Simulation summary

We ran GGA-PBEsol on the band of the bend of SiH bonded to three Si (2 modes per cell) at the reacting site after the step SiH4(g) → SiH3* + H* (at two neighbouring top atoms (bare Si and bare Si)) on Si(111) covered with hydrogen except at the reacting site (1.2 nm² cell) (remark: not checked against measurements; the product may have lower forms; rough, from few k-points) and found that its infrared intensity (per cell, summed over both in-plane directions) is 640 km/mol.
We ran r²SCAN+rVV10 on the band of the skeletal bend at C bonded to three C (2 modes per cell) at the reacting site after the step O-H* + Hf(MeCp)2Me(OMe) → O-Hf(MeCp)2(OMe)* + CH4 on hydroxylated α-Al2O3(0001) surface with 15.3 bridging OH groups per nm² (1.4 nm² cell) (remark: not checked against measurements; the product may have lower forms) and found that its infrared intensity (per cell, field normal to the surface) is 5.7 km/mol.
When the band of the rock of CH3 bonded to C (the lower in wavenumber of 2 such; 2 modes per cell) at the reacting site after the step N-H* + Hf(MeCp)2Me(OMe) → N-Hf(MeCp)2(OMe)* + CH4 on β-Si3N4(0001) with 6.0 NH2 and 6.0 NH per nm² (1.5 nm² cell) is calculated with r²SCAN+rVV10 (remark: not checked against measurements; the product may have lower forms), the infrared intensity (per cell, field normal to the surface) is 0.7 km/mol.
We ran r²SCAN+rVV10 on the band of the O-H stretch of OH bonded to Si (one mode per cell) at the reacting site after the step Mo(CO)6 → Mo(CO)5* + CO on SiO2(101) (α-cristobalite, 4.9 single silanols/nm²) (1.6 nm² cell) (remark: not checked against measurements; the product may have lower forms) and found that its infrared intensity (per cell, field normal to the surface) is 44 km/mol.
We ran r²SCAN+rVV10 on the band of the Al-N stretch of NH2 bonded to Al and Mo (mixed with the rock of NH2 bonded to Al and Mo; wag of NH2 bonded to Al; one mode per cell) at the reacting site after the step N-H* + MoO2Cl2 → N-MoO2Cl* + HCl on AlN(10-10) passivated with one NH2 group on every outermost Al and one H atom on every outermost N (0.9 nm² cell) (remark: not checked against measurements; the product may have lower forms) and found that its infrared intensity (per cell, field normal to the surface) is 1.9 km/mol.
When the band of the Ge-Si stretch of SiH3 bonded to Ge (one mode per cell) at the reacting site before the step SiH3* → SiH* + H2(g) (at two bonded surface atoms (Ge-SiH3 and Ge-H)) on Ge(110) covered with hydrogen except at the reacting site (1.4 nm² cell) is calculated with GGA-PBEsol (remark: not checked against measurements), the infrared intensity (per cell, field normal to the surface) is 0.0 km/mol.
We ran GGA-PBEsol on the band of the antisymmetric C-H stretch of CH3 bonded to C (2 modes per cell) at the reacting site after the step OH* + EtSH → SEt* + H2O on hydroxylated (-111)-oriented monoclinic HfO2 surface with 2.3 × 10¹⁴ terminal and 2.3 × 10¹⁴ bridging OH per cm² (1.3 nm² cell) (remark: not checked against measurements; the product may have lower forms; rough, from few k-points) and found that its infrared intensity (per cell, summed over both in-plane directions) is 20 km/mol.
When the band of the Si-H stretch of SiH bonded to two Ge and Si (one mode per cell) at the reacting site after the step Si2H6(g) → Si2H5* + H* (at the two atoms of one dimer (bare Si and bare Si)) on clean Si0.25Ge0.75(001)-2×1 (2.5 nm² cell) is calculated with rev-vdW-DF2 (remark: not checked against measurements; the product may have lower forms), the infrared intensity (per cell, field normal to the surface) is 11 km/mol.
We ran rev-vdW-DF2 on the band of the Mo-O stretch of O bonded to Mo and Ru (one mode per cell) at the reacting site after the step MoO2Cl2 → MoOCl2* + O* on clean (0001) surface of ruthenium (1.0 nm² cell) (remark: not checked against measurements; the product may have lower forms) and found that its infrared intensity (per cell, field normal to the surface) is 0.8 km/mol.
We ran GGA-PBEsol on the band of the bend of SiH bonded to two C and Si (the higher in wavenumber of 2 such; one mode per cell) at the reacting site before the step C2H2(g) → C2H2* (at the two atoms of one dimer (bare Si and bare Si)) on otherwise H-covered 3C-SiC(001)-2×1 (1.5 nm² cell) (remark: not checked against measurements; less sure, as it couples to atoms that were held; rough, from few k-points) and found that its infrared intensity (per cell, summed over both in-plane directions) is 310 km/mol.